Computed values

crystal; case; functional; remark; result
the aqueous cleavage of the Si-Si bond of SiH2(SiH3)-SiH3 (a cluster model of silicon) by F⁻; no further explicit waters, etchant at 1 mol/L, associative path; ωB97M-V/SMD//B3LYP-D4; "this method missed its lab check; with so few waters the separated reactants lie too high, so the etchant seems too reactive"; "ΔG of the adduct intermediate with respect to the separate reactants at 25 °C -26.7 kJ mol⁻¹; Gibbs free energy of the product complex relative to the separated reactants at 25 °C 13.7 kJ mol⁻¹"
F⁻ attack on a GeH2(SiH3)-OH cluster representing SiGe with Ge–O bond rupture in aqueous medium; 3 added explicit waters, c(etchant) = 1 mol/L, along the associative path; PBE0-D3(BJ)/SMD//B3LYP-D4; this method missed its lab check; "ΔG of the adduct intermediate with respect to the separate reactants at 25 °C 47.8 kJ mol⁻¹; Gibbs free energy of the product complex relative to the separated reactants at 25 °C 80.5 kJ mol⁻¹"
the aqueous cleavage of the In-O bond of In(OH)2(H2O)-OGa(OH)2(H2O) (a cluster model of an oxide of In, Ga, Zn or Sn, such as IGZO or ITO) by H3PO4; 3 further explicit waters, etchant at 1 mol/L, a path on which the metal first binds the new group; LC-ωPBE-D3(BJ)/SMD//B3LYP-D4; "this method missed its lab check; includes the metal's uptake of water; the metal may hold too few waters; forms with a further bridge, which can be much lower, were left out"; "Gibbs free energy of the intermediate (bond intact, new non-water ligand on the metal) relative to the separated reactants at 25 °C -102.5 kJ mol⁻¹; relative free energy of TS2 at 25 °C (In-O cleavage, separated reactants taken as zero) -57.2 kJ mol⁻¹; Gibbs free energy of the product complex relative to the separated reactants at 25 °C -93.1 kJ mol⁻¹"
aqueous Ga-O scission with H3PO4 as the etching species (GaCl2(H2O)-OGa(OH)2(H2O) cluster for Ga2O3); 3 additional explicit water molecules, 1 M etchant, pathway in which the metal first binds the incoming group; LC-ωPBE-D3(BJ)/SMD//B3LYP-D4; "this method missed its lab check; a structure keeps a stray imaginary mode; includes the metal's uptake of water; the metal may hold too few waters; forms with a further bridge, which can be much lower, were left out"; Gibbs free energy of the intermediate (bond intact, new non-water ligand on the metal) relative to the separated reactants at 25 °C -32.8 kJ mol⁻¹